At the GGA-PBEsol level, the (001) surface of Sn (space group Cmce) (12.9 Å film) shows a work function of 4.03 eV. Measurements on Sn (phase not stated) find a work function of 4.42 eV (relatively uncertain value, contact potential difference).
According to GGA-PBEsol, the ZrHf (11-20) surface (space group No. 187) (film thickness 9.7 Å) has a work function of 3.20 eV.
At the GGA-PBEsol level, the VTiO$_{4}$ (010) surface (space group No. 65) (film thickness 13.0 Å) shows a work function of 5.35 eV.
At the GGA-PBEsol level, the MoTi (010) surface (space group No. 65) (film thickness 4.6 Å) shows a work function of 4.69 eV.
According to LDA, the (100) surface of Ti2Mo2CN (space group I-4m2) (8.4 Å film) has a work function of 3.80 eV.
At the GGA-PBEsol level, a (010)-oriented film of TiSi (~8 Å thick, outermost Ti replaced by Hf) shows a work function of 3.62 eV.
According to r²SCAN, the (10-10) surface of WN (space group P63mc) (7.5 Å film) has a work function of 4.35 eV. Experimentally, WN (phase not stated) has a work function of 5 eV.
At the optB86b-vdW level, the (100) surface of monoclinic CoGe (space group C2/m) (17.4 Å film) shows a work function of 4.66 eV.